Computed values

compound; symmetry; functional; remark; result
Mo6W; R-3m, #166; r²SCAN; -; density of states within about 0.2 eV of the Fermi level 0.542 states/eV per atom
ScBSe3; R-3c; DFT-LDA; -; hole mass (harmonic mean over directions) 0.369 m_e
B2 NiMn; Pm-3m; BLYP; without LO-TO splitting; highest zone-center phonon frequency 208 cm-1
O8ScTa2Y; P2, #3; MACE-MPA-0+D3(BJ) (machine-learned potential); -; volume 12 Å³/atom